Simulation summary

compound	symmetry	system	method	result	experimental value
InSbSe₂Te	-	2D sheet, on the lattice of BiSbSe2Te	DFT (PBEsol)	lowest optical phonon frequency at Γ (imaginary shown as negative) 25.05 cm⁻¹	-
hexagonal Y₂O₃ (yttrium(III) oxide)	P6/mmm, no. 191	on the lattice of La2O3	DFT (PBE)	lowest optical phonon frequency at Γ (imaginary shown as negative) -144.2 cm⁻¹; one-third of the trace of the high-frequency dielectric tensor 3.501	unstrained Y2O3 (Ia-3): electronic permittivity = 3.64